Calculated properties

With LDA, we obtain for type-A epitaxial CoSi2 on 2.05 × 10²⁰ cm⁻³ doped Si an interfacial separation energy of 2.88 J m-2, a penetration of E_F into the bands of the slab of 0.00 eV, a log₁₀(n-type contact resistivity ρ_c) of -9.14 Ω cm² and a log10 of the p-type specific contact resistivity of -8.55 Ω cm².